First-principles data

adsorbed SiCl4 on a bare β-Mo2N (001) surface, coverage 0.69 per nm², reacted: split into SiCl2 (on Mo) and 2 × Cl (on Mo), 2 Si-Cl bonds opened / rev-vdW-DF2 (remark: the same calculation in r2SCAN+rVV10 missed its lab check; the surface is metastable, as it has a lower form; other products may be lower) / reactive adsorption energy from the gas (negative if exothermic): -4.34 eV
gaseous SiF2(NH3)⁺, doublet, cation of: amminedifluorosilicon / ωB97X-D3(BJ) / Hirshfeld charge on the Si atom: 0.70 e / Hirshfeld charge on each F atom: -0.13 e / Hirshfeld charge on the ammine ligand: 0.57 e / Hirshfeld spin population on the Si atom: 0.77 / Hirshfeld spin population on each F atom: 0.07 / Hirshfeld spin population on the ammine ligand: 0.10
gas-phase reaction Sb(OiPr)3 + NH3 → Sb(NH2)(OiPr)2 + iPrOH / r²SCAN-D4//PBE0-D3(BJ) (remark: not checked against measurements) / reaction enthalpy at 298 K: 36.1 kJ/mol
clean Ru(0001) surface, reaction AlMe3 → C3H8Al* + H* (by C-H scission; AlMe3 = trimethylaluminium), supercell area of 1.01 nm² / optB88-vdW//r²SCAN+rVV10 (remark: r2SCAN+rVV10 missed its lab check on barriers; a lower path may exist) / activation barrier (from the adsorbed state): 0.58 eV / transition-state energy (relative to the separated reactants): -1.10 eV
bare silicon (001) wafer surface, 2×1 reconstructed, reaction P (adatom) + Si (top layer) → P (top layer) + Si (adatom) (an adatom's exchange into the top layer), surface supercell of 2.36 nm² / HSE06-D3(BJ)//r²SCAN+rVV10 (remark: not checked against measurements; a bare dimer is flat rather than buckled in some state; a lower path may exist; a structure isn't fully relaxed; its electronic state is in doubt; the path was followed in a higher electronic state) / activation barrier: 1.55 eV / reverse barrier: 1.13 eV
elementary step SiH2Br2* + * → SiHBr2* + H* on tetragonal MoSi2(112) with Si termination / rev-vdW-DF2 (remark: not checked against measurements) / reaction energy (each species adsorbed separately): -1.19 eV
Ge–H bond cleavage in GeH3-H by OH⁻ in aqueous solution, associative attack at 1 molar etchant, with 3 more water molecules included explicitly / ωB97M-V/SMD//B3LYP-D4 (remark: this method missed its lab check) / electronic energy of the reactant complex relative to the separated reactants: -14.2 kJ/mol / electronic energy of the first transition state relative to the separated reactants (Ge-O forms): 53.8 kJ/mol / electronic energy of the first intermediate relative to the separated reactants (adduct): 53.5 kJ/mol / electronic energy of the second intermediate relative to the separated reactants (with the bond broken and a new group on the center): 62.0 kJ/mol / electronic energy of the third transition state relative to the separated reactants (H transfer): 75.1 kJ/mol / electronic energy of the product complex relative to the separated reactants: -5.7 kJ/mol
pristine p(2×2)-reconstructed Si(100) with buckled dimers, C atom (in C6H7; bonded to 3 H and C) of reacted Pt(MeCp)Me3 (split into C8H13Pt (on Si) and CH3 (on Si)), 0.85 nm⁻² coverage / r²SCAN ΔSCF on r²SCAN+rVV10 geometries (remark: not checked against measurements; other products may be lower) / core-level C 1s binding-energy shift (relative to C bonded to 3 H and C in gaseous Pt(MeCp)Me3): -0.70 eV / initial-state part of the C 1s shift (relative to C bonded to 3 H and C in gaseous Pt(MeCp)Me3): 1.08 eV / final-state (screening) part of the C 1s shift (relative to C bonded to 3 H and C in gaseous Pt(MeCp)Me3): -1.78 eV
intrinsic stacking fault (ISF) on (111) in random fcc Cu0.25Pd0.75, unsegregated / r2SCAN (remark: rough) / expansion normal to the fault: 0.03 Å
H-terminated Si(001)-(2×1) apart from the reaction site, with one As atom in the nearest equivalent top-layer site not bonded to the reaction site, reaction SiH2Cl2(g) → SiH2Cl* + Cl* (dissociative adsorption) at the two atoms of one dimer (bare Si and bare Si), no H on As, 2.36 nm² surface cell / transition-state theory on rev-vdW-DF2//r²SCAN+rVV10 (remark: r2SCAN+rVV10 missed its lab check on barriers) / log10 of the rate of crossing the barrier in s⁻¹ (from the gas at 1 Torr, per free site, 400 °C): 3.0 / log10 of the rate of crossing the barrier in s⁻¹ (from the gas at 1 Torr, per free site, 600 °C): 2.7 / log10 of the rate of crossing the barrier in s⁻¹ (from the gas at 1 Torr, per free site, 800 °C): 2.5 / log10 of the rate of crossing the barrier in s⁻¹ (from the gas at 1 Torr, per free site, 1000 °C): 2.4 / log10 of the rate constant of crossing the barrier in s⁻¹ (from the adsorbed state, 400 °C): 11.2 / log10 of the rate constant of crossing the barrier in s⁻¹ (from the adsorbed state, 600 °C): 11.3
β-phase Si3N4(0001) with 6.0 NH2 and 6.0 NH per square nanometre and PCl3 adsorbed on it, non-dissociative adsorption, θ = 0.67 nm⁻² / r²SCAN+rVV10 / net Bader charge on the adsorbate: -0.12 e / vacuum level shift on adsorption: 0.59 eV
gaseous cyclo[C(CH2)CHCHCHCH], 10 Pa in N2 carrier gas at 100 Pa / unimolecular rate theory on PBE0-D3(BJ) (remark: the same calculation in ωB97M-V missed its lab check on main-group rates; faster routes may be missing) / log10 of an upper bound on the total one-step unimolecular decomposition rate in s⁻¹ (100 °C): -46.5 / log10 of an upper bound on the total one-step unimolecular decomposition rate in s⁻¹ (200 °C): -33.0 / log10 of an upper bound on the total one-step unimolecular decomposition rate in s⁻¹ (300 °C): -24.2 / log10 of an upper bound on the total one-step unimolecular decomposition rate in s⁻¹ (400 °C): -18.0
amorphous In-Ga oxide (In:Ga = 3:1), O atom (bonded to 3 In and 1 Ga; to 2 In and 1 Ga without the defect; 3.21 Å from the defect) at an O vacancy holding one H (charge -1; as H on metal; the missing O was bonded to 2 In and 1 Ga; nearest metals In at 2.0 Å, In at 2.0 Å, In at 3.4 Å, In at 3.4 Å and In at 3.5 Å) / r2SCAN (remark: not checked against measurements; a learned potential made the glass; metals trap two of the electrons, and in HSE06 such forms are almost never as stable as charge +1; without the cell's charged background, about 0.2 eV higher per unit of positive charge; with the core hole its sign may differ) / initial-state O 1s binding-energy shift (relative to its element's mean in the defect-free film): 0.16 eV / initial-state O 1s binding-energy shift (relative to the same atom without the defect): 0.13 eV
wurtzite AlN with Be on 8.33% of the cation sites and O on 8.33% of the anion sites, σ = 0, single SQS configuration, Al44Be4N44O4 / r²SCAN+rVV10 / longitudinal sound speed along c at open circuit: 11.19 km/s
I + Lu system (two neutral atoms in free space), head-on approach along the lowest potential curve found, at the stated c.m. energy / scalar-relativistic PBE0 (remark: not checked against measurements) / distance of closest approach (at 1 eV): 2.063 Å / distance of closest approach (at 3 eV): 1.987 Å / distance of closest approach (at 10 eV): 1.816 Å / distance of closest approach (at 30 eV): 1.578 Å / distance of closest approach (at 100 eV): 1.263 Å / distance of closest approach (at 300 eV): 0.993 Å
HfZrO4 [Pc, monoclinic], Hf-site Ge, ordered phase of the alloy, minimum-energy defect configuration at each q / r2SCAN (remark: the supercell may bias an open shell's anisotropy; not checked against measurements) / slope of the formation energy with tensile biaxial strain in the (001) plane (charge +1, Fermi level at the valence band top): 7 meV/% / slope of the formation energy with tensile strain under uniaxial stress along [100] (charge +1, Fermi level at the valence band top): -32 meV/%
Al(CH3)BrCl* -> Al(CH3)Cl* + Br* on γ-TiAl(110) with Al termination / rev-vdW-DF2 (remark: this method puts whole depositions too far uphill) / reaction energy (each species adsorbed separately): 0.11 eV
amorphous indium gallium zinc oxide with an atomic ratio of In:Ga:Zn = 2:1:2, Ga atom (with a share of the trapped electrons; neighbours O at 1.84, 1.85, 1.86 and 1.89 Å; nearest metal Ga at 2.96 Å; 2.4 Å from the defect) at an O vacancy (charge 0; the missing O was bonded to 1 In, 1 Ga and 1 Zn; nearest metals Zn at 1.7 Å, In at 1.8 Å, Ga at 2.4 Å, Zn at 2.9 Å and In at 3.2 Å) / r²SCAN ΔSCF (remark: not checked against measurements; a learned potential made the glass) / core-level Ga 2p binding-energy shift (relative to its element's mean in the defect-free film): 0.10 eV
bixbyite In2O3 [Ia-3, cubic], F in an interstitial position complexed with H in an interstitial position, charge +1, spin 1/2, about C1 symmetry, nucleus: O with 4 In at 2.09 to 2.40 Å, 2.45 Å from the atom with the most spin / r²SCAN on HSE06 geometries (remark: the defect's images may have set the spin's place; in a test radical the isotropic part was over 25% off the all-electron value) / isotropic ¹⁷O hyperfine coupling a: -45.6 MHz / axial ¹⁷O hyperfine coupling b (A∥ = a + 2b): -58.0 MHz
Cr3Si-type Nb3Sb, r2SCAN-optimized geometry / HSE06 / mean Fermi velocity: 4.14 ×10⁵ m/s
the gas-phase reaction Hf(NMe2)3(acac) → Hf(NMe2)2(acac) + NMe2, acac: acetylacetonato / r²SCAN-D4//PBE0-D3(BJ) (remark: not checked against measurements) / bond dissociation enthalpy at 298 K: 279.1 kJ/mol
the reaction SiH2* → SiH* + H* on Rh(111) / harmonic transition-state theory on rev-vdW-DF2 (remark: this method missed its lab check on barriers; a bond is so stretched that an adsorbate may be little more than its pieces; further bonds break past the saddle) / log10 of the forward rate constant in s⁻¹ (200 °C): 12.9 / log10 of the forward rate constant in s⁻¹ (300 °C): 12.9 / log10 of the forward rate constant in s⁻¹ (400 °C): 12.9
monoclinic HfO2 [P21/c, monoclinic], Mo interstitial migration, path: the lowest for long-range travel along one line, charge +2 / HSE06 (remark: a rival form or path lies close; the supercell may bias an open shell's anisotropy; not checked against measurements) / lowest principal value of the saddle's elastic dipole less the ground state's orientation average (positive if it expands the crystal): -3.1 eV / middle principal value of the saddle's elastic dipole less the ground state's orientation average (positive if it expands the crystal): 9.9 eV / highest principal value of the saddle's elastic dipole less the ground state's orientation average (positive if it expands the crystal): 32.5 eV
fragmentation of adsorbed Si3H8 into SiH3SiH2 and SiH3 adspecies on Si-terminated NbSi2(10-12) / rev-vdW-DF2 (remark: not checked against measurements) / reaction energy (each species adsorbed separately): -0.98 eV
the gas-phase dissociative ionization e⁻ + nBuSH → CH3CH2CH2CH2S + H⁺ + 2 e⁻, parent molecule: 1-butanethiol / CCSD(T)//ωB97X-D3(BJ) (remark: not checked against measurements) / thermochemical threshold energy at 0 K: 17.27 eV
InGaZnO4 [P2/m, monoclinic], F in an interstitial position, cation-ordered cell, minimum-energy defect configuration for every charge state / r2SCAN (remark: the supercell may bias an open shell's anisotropy; not checked against measurements) / slope of the formation energy with tensile biaxial strain in the (001) plane (charge 0): -171 meV/% / slope of the formation energy with tensile strain under uniaxial stress along [100] (charge 0): -39 meV/%
Pt(111)/a-Al2O3/Pt(111), mean line of the regular Al atoms 3 to 5.5 Å from the metal in the amorphous Al2O3 in a stack / LAK ΔSCF on r²SCAN geometries (remark: one small model of the interface; the oxide's binding energies are probably too high) / core-level Al 2p binding energy (from the Fermi level, calibrated to one measured line): 74.02 eV
ligand-exchange equilibrium [MoF(OH)3(H2O)2] + HF ⇌ [MoF2(OH)2(H2O)2] + H2O in water / PBE0-D3(BJ)/SMD//B3LYP-D4 with no outer waters (remark: not checked against measurements, and ωB97M-V/SMD's mean absolute error on binding constants is 8.1 log units) / log10 of the equilibrium constant at 25 °C: 7.3
otherwise bare Ge(001)-(2×1), reaction SiH2Cl* → SiH2* + Cl* (decomposition of an adsorbed fragment; the group's Cl moves to a surface Ge atom that is three or more bonds from its site, and its Si atom bonds to a surface Ge atom that is two bonds from its site) at the two atoms of one dimer (Ge-SiH2Cl and Sn-Cl), surface supercell of 2.56 nm² / RPBE//r²SCAN+rVV10 (remark: not checked against measurements) / reaction energy (to the product, at the best site found): 0.17 eV
interstitial Ta in amorphous Cu50Ta50, initially placed in the largest voids and relaxed, averaged over sites / r2SCAN (remark: a learned potential made the glass) / Bader charge of Ta (at the easiest hop's saddle): 0.52 e / Bader volume of Ta (at the easiest hop's saddle): 16.4 Å³ / magnetic moment of Ta (at the easiest hop's saddle): 0.0 μB / distance from Ta to its nearest atom (at the easiest hop's saddle): 2.48 Å
gas-phase reaction Al(N(CH3)2)Br2 → AlHBr2 + CH3NCH2 / rev-vdW-DF2//PBE0-D3(BJ) (remark: not checked against measurements) / reaction enthalpy at 298 K: 171.7 kJ/mol
α-cristobalite SiO2(101) with a single-silanol density of 4.9 nm⁻², band of the Hf-Cl stretch of Cl bonded to Hf (2 modes per cell) at the reacting site after the step O-HfCl3* + H2S → O-HfCl2(SH)* + HCl (earlier: HfCl4 binds at O-H and loses Cl as HCl), simulation cell of 1.6 nm² / r²SCAN+rVV10 (remark: such values missed their lab check in r2SCAN+rVV10; the product may have lower forms; less sure, as it couples to atoms that were held) / harmonic wavenumber (intensity-weighted mean): 360 cm-1 / harmonic wavenumber with D in place of H: 358 cm-1